DFT results

GaAl2N3 (Cm)
functional: LDA
harmonic mean of the directional hole effective masses: 0.651 m0

CoAlO3 (R-3), at 9 GPa
functional: PBEsol
cell volume per atom: 8 Å³ per atom

HfTi2SiO8 (Pmm2)
functional: MACE-MPA-0 (machine-learned potential)
remark: without LO-TO splitting
highest-frequency Γ mode without LO–TO splitting: 793 1/cm

Hf3ZrSe8 (C2/m), +2% biaxial strain in the (100) plane, other dimensions held
functional: r2SCAN+rVV10
harmonic mean of the directional hole effective masses: 0.586 m0